Relaxed structures from a DFT study of interstitial O in amorphous In2O3

They can include metastable forms and reference structures, such as a clean host or a free molecule. Learned potentials proposed many of the starting structures, and made any amorphous part.

A periodic cell (In72O109, charge -2), relaxed in r2SCAN:
181
Lattice="13.4489 0 0 0 13.4489 0 0 0 13.4489" pbc="T T T"
O 9.365 6.71 0.046
In 5.124 0.623 0.118
O 8.975 3.873 0.221
In 5.023 10.255 0.296
In 2.224 12.551 0.321
O 4.035 6.449 0.423
In 2.407 7.72 0.359
In 13.265 10.481 0.4
O 9.758 0.63 0.487
O 6.869 1.559 0.664
In 10.671 8.333 0.851
O 12.269 1.713 0.954
O 6.996 7.495 1.114
In 8.541 11.939 1.098
O 3.346 0.68 1.156
In 10.312 2.625 1.21
In 7.918 5.481 1.208
O 6.96 10.501 1.236
In 11.66 13.154 1.208
O 1.376 9.271 1.336
O 3.591 11.383 1.282
O 1.029 6.437 1.442
In 2.102 2.279 1.545
O 0.402 12.373 1.476
In 12.685 5.096 1.617
O 3.502 3.873 1.707
O 4.25 8.841 1.703
O 10.398 11.625 1.935
O 11.595 6.806 2.039
O 12.229 9.482 1.961
O 0.672 3.686 2.22
In 5.058 7.003 2.165
O 6.147 5.078 2.496
In 7.508 9.027 2.599
In 7.407 1.396 2.722
O 9.562 8.703 2.715
O 11.356 3.766 2.778
In 13.44 7.934 2.812
In 2.832 10.04 2.754
O 7.742 12.851 2.769
O 8.945 2.667 2.867
In 1.985 5.193 2.975
O 8.845 5.653 3.184
O 1.327 1.311 3.303
In 12.794 2.316 3.275
O 11.962 0.343 3.424
In 4.755 3.735 3.398
In 11.019 10.266 3.45
O 5.589 1.892 3.594
O 3.54 6.425 3.578
In 0.552 12.796 3.58
O 0.181 5.969 3.825
O 6.381 7.644 3.843
In 10.396 6.986 3.853
O 1.398 8.806 4.102
O 2.125 11.567 4.09
In 9.832 3.844 4.349
O 2.881 3.675 4.427
In 7.03 5.745 4.361
O 11.853 8.457 4.479
O 7.343 10.073 4.457
O 12.718 11.291 4.466
O 3.933 9.646 4.552
In 7.645 12.189 4.773
O 9.817 11.284 4.858
O 5.533 12.512 4.902
O 13.332 3.119 5.218
In 2.908 7.72 5.178
O 7.736 0.825 5.341
In 1.784 1.975 5.314
O 5.506 4.498 5.271
O 10.95 5.428 5.333
In 11.417 12.788 5.258
In 5.715 9.089 5.433
In 5.568 1.026 5.5
In 3.687 11.812 5.515
In 0.811 10.18 5.614
O 0.263 0.25 5.664
O 10.457 2.283 5.651
O 8.204 4.651 5.726
In 13.232 5.319 5.728
O 9.494 7.747 5.704
O 3.395 0.589 6.054
In 8.801 9.714 6.077
O 1.965 6.01 6.199
O 4.726 7.392 6.248
In 3.532 4.671 6.269
In 11.521 8.332 6.582
O 2.038 8.72 6.886
O 2.024 11.4 6.895
O 7.845 11.456 6.874
In 9.07 1.271 6.957
In 12.05 2.608 6.958
In 9.384 5.915 7
O 12.758 9.934 7.028
O 4.744 10.629 6.963
O 2.441 2.982 7.09
O 12.925 6.901 7.098
O 7.134 8.734 7.103
O 10.548 13.066 7.054
In 6.636 4.039 7.161
O 5.553 2.148 7.268
In 0.975 13.135 7.53
O 13.044 4.333 7.69
O 10.152 10.022 7.806
O 4.86 5.029 7.851
In 5.748 7.167 8.022
In 3.675 1.486 8.128
O 7.482 5.896 8.146
In 1.469 7.095 8.113
O 0.01 1.584 8.213
O 8.088 2.874 8.155
O 10.439 7.334 8.242
In 3.192 9.914 8.218
In 6.462 10.541 8.206
O 10.367 4.578 8.302
O 10.72 1.815 8.457
In 9.285 11.98 8.47
O 8.114 0.231 8.561
In 1.107 3.39 8.825
In 11.911 5.8 8.912
In 12.157 10.482 8.904
O 2.39 0.047 9.012
O 5.242 8.983 9.023
O 2.249 5.336 9.104
O 13.133 12.327 9.051
In 6.776 1.636 9.355
In 9.257 8.631 9.392
O 2.755 8.258 9.593
In 11.968 0.651 9.665
O 2.96 2.786 9.696
In 9.664 3.12 9.651
O 0.098 6.795 9.71
O 8.184 10.451 9.704
O 4.918 0.948 9.777
In 4.194 4.597 9.826
O 5.858 11.748 9.763
O 2.788 11.061 10.018
O 6.151 3.711 10.184
O 5.332 6.45 10.197
O 0.072 9.636 10.2
In 7.274 5.547 10.299
O 10.472 12.559 10.292
O 10.901 9.483 10.368
In 4.175 12.609 10.489
O 0.199 3.874 10.742
O 8.094 7.468 10.729
In 1.149 12.588 10.679
In 4.707 8.297 10.879
O 8.836 4.407 11.035
O 11.271 6.329 10.952
O 8.004 1.642 11.135
In 1.34 5.625 11.061
In 12.511 8.015 11.135
In 1.872 9.462 11.148
O 13.4 0.77 11.177
O 10.924 2.06 11.226
In 7.024 11.242 11.362
In 2.863 2.215 11.652
O 3.134 4.634 11.713
In 9.595 0.473 11.832
O 2.809 0.051 11.865
In 10.512 10.784 11.955
O 1.163 7.478 12.08
O 6.228 9.387 12.086
In 12.873 2.527 12.319
In 10.271 5.198 12.346
O 3.539 9.079 12.403
O 1.244 11.212 12.376
O 8.636 12.064 12.396
In 7.253 3.025 12.482
O 5.393 12.24 12.511
O 4.749 2.479 12.595
In 7.861 8.136 12.715
O 12.037 9.032 12.841
O 11.884 11.917 12.948
O 6.527 4.905 12.997
O 1.408 2.473 13.065
O 9.303 9.555 13.187
O 11.855 4.227 13.321
In 4.464 4.523 13.337

A periodic cell (In72O109, charge -2), relaxed in HSE06:
181
Lattice="13.4489 0 0 0 13.4489 0 0 0 13.4489" pbc="T T T"
O 9.371 6.69 0.045
In 5.101 0.632 0.096
O 8.985 3.867 0.24
In 2.376 7.693 0.338
In 5.046 10.256 0.304
In 2.221 12.537 0.312
In 13.281 10.455 0.404
O 9.751 0.613 0.471
O 3.995 6.432 0.471
O 6.825 1.567 0.691
In 10.693 8.31 0.844
O 12.236 1.7 0.939
O 3.326 0.672 1.132
O 7.008 7.493 1.103
In 8.553 11.97 1.114
In 10.297 2.599 1.229
In 7.916 5.489 1.213
O 6.999 10.511 1.233
In 11.673 13.141 1.199
O 1.408 9.255 1.334
O 3.584 11.365 1.254
In 2.098 2.277 1.54
O 1.001 6.434 1.455
O 0.405 12.361 1.481
In 12.674 5.084 1.608
O 3.502 3.854 1.718
O 4.327 8.875 1.734
O 12.244 9.468 1.967
O 10.401 11.646 1.958
O 11.596 6.79 2.054
O 0.668 3.691 2.217
In 5.05 7.01 2.173
O 6.134 5.093 2.51
In 7.511 9.029 2.592
In 7.389 1.403 2.727
O 9.564 8.697 2.696
In 2.852 10.036 2.749
O 11.357 3.744 2.773
In 13.439 7.918 2.833
O 7.75 12.87 2.784
O 8.949 2.641 2.887
In 1.977 5.194 2.977
O 8.836 5.65 3.183
O 1.323 1.319 3.292
In 12.804 2.32 3.286
O 11.976 0.35 3.442
In 4.75 3.746 3.411
In 11.023 10.25 3.437
O 5.61 1.924 3.63
O 3.512 6.447 3.569
In 0.56 12.801 3.59
In 10.384 6.991 3.849
O 6.393 7.647 3.835
O 0.2 5.969 3.853
O 1.39 8.813 4.109
O 2.137 11.57 4.071
In 9.83 3.852 4.348
O 2.882 3.681 4.435
In 7.021 5.749 4.355
O 11.844 8.452 4.47
O 7.34 10.075 4.454
O 12.716 11.305 4.479
O 3.926 9.65 4.561
O 9.816 11.251 4.846
In 7.618 12.184 4.777
O 5.519 12.518 4.905
O 13.333 3.118 5.22
In 2.9 7.723 5.184
In 11.368 12.76 5.222
In 1.796 1.968 5.311
O 5.495 4.528 5.272
O 10.934 5.443 5.318
O 7.73 0.797 5.375
In 5.711 9.091 5.415
In 5.572 1.024 5.513
In 3.678 11.815 5.514
In 0.806 10.178 5.615
O 0.341 0.275 5.662
O 10.441 2.328 5.678
O 8.193 4.68 5.726
In 13.231 5.311 5.737
O 9.505 7.771 5.708
O 3.417 0.596 6.059
In 8.794 9.725 6.091
O 1.974 6.013 6.218
O 4.72 7.417 6.242
In 3.526 4.667 6.278
In 11.523 8.32 6.566
In 12.065 2.59 6.949
O 2.029 8.717 6.891
O 2.007 11.4 6.88
O 7.835 11.457 6.883
In 9.069 1.283 6.962
In 9.376 5.937 6.991
O 12.755 9.907 7.026
O 4.727 10.644 6.978
O 10.529 13.082 7.015
O 2.44 2.978 7.089
O 12.914 6.888 7.096
O 7.116 8.751 7.076
O 5.548 2.18 7.246
In 6.629 4.051 7.158
In 0.972 13.135 7.534
O 13.032 4.32 7.694
O 4.856 5.046 7.847
O 10.152 10.059 7.824
In 5.741 7.171 8.005
In 3.68 1.491 8.118
O 7.474 5.913 8.131
In 1.475 7.093 8.117
O 0.003 1.579 8.217
O 8.088 2.888 8.161
O 10.43 7.364 8.235
In 3.182 9.919 8.208
In 6.451 10.534 8.204
O 10.35 4.629 8.313
O 10.731 1.831 8.453
In 9.277 11.992 8.466
O 8.139 0.257 8.586
In 1.113 3.384 8.817
In 11.908 5.827 8.892
In 12.182 10.462 8.903
O 2.379 0.061 9.002
O 5.258 8.963 9.016
O 2.255 5.332 9.103
O 13.126 12.32 9.052
In 6.788 1.663 9.372
In 9.281 8.658 9.415
In 9.684 3.15 9.627
O 2.763 8.277 9.579
In 11.956 0.653 9.666
O 4.947 0.907 9.704
O 2.972 2.785 9.697
O 0.103 6.778 9.699
O 8.183 10.457 9.705
In 4.204 4.603 9.825
O 5.833 11.691 9.788
O 2.779 11.075 10.003
O 6.152 3.731 10.149
O 5.349 6.452 10.206
O 0.085 9.601 10.193
In 7.29 5.55 10.265
O 10.456 12.586 10.301
O 10.922 9.506 10.382
In 4.174 12.615 10.475
O 0.244 3.843 10.747
O 8.118 7.465 10.73
In 1.152 12.606 10.672
O 11.29 6.322 10.947
In 4.721 8.301 10.869
O 8.837 4.404 11.031
In 1.348 5.606 11.042
In 12.533 7.998 11.141
In 1.888 9.471 11.135
O 13.37 0.756 11.181
O 7.943 1.622 11.19
O 10.899 2.065 11.211
In 7.021 11.237 11.37
In 2.834 2.228 11.651
O 3.147 4.647 11.709
O 2.807 0.055 11.845
In 9.569 0.481 11.818
In 10.502 10.798 11.955
O 1.178 7.446 12.057
O 6.238 9.385 12.098
In 12.862 2.522 12.314
In 10.275 5.197 12.337
O 3.542 9.051 12.39
O 1.239 11.214 12.364
O 8.635 12.049 12.403
In 7.277 3.018 12.538
O 5.398 12.254 12.512
O 4.705 2.475 12.592
In 7.879 8.132 12.712
O 12.09 8.972 12.864
O 11.883 11.867 12.977
O 1.391 2.459 13.068
O 6.509 4.858 13.053
O 9.346 9.515 13.157
O 11.867 4.238 13.301
In 4.447 4.518 13.347
